AsCuHfSi (P4/nmm) by r2SCAN+rVV10 → shear modulus 84 GPa, Young's modulus 209 GPa
double perovskite CoLa2O6Pt by r2SCAN+U → shear modulus 53 GPa, Young's modulus 144 GPa